When K$_6$H$_4$IBr (C2/m) is calculated with DFT-PBEsol, the V/N is 27.8 Å³ per atom.

We ran DFT-r2SCAN on SrCoRuGe$_2$ (strontium cobalt ruthenium germanide) (I-4m2) and found that its ab-plane electron-phonon resistivity at 300 K is 41.24 micro-ohm cm, its phonon-induced electrical resistivity in the c direction at 300 K is 17.63 micro-ohm cm, its e-ph coupling constant is 0.299 and its electronic mean free path at T = 300 K is 6.890 nm.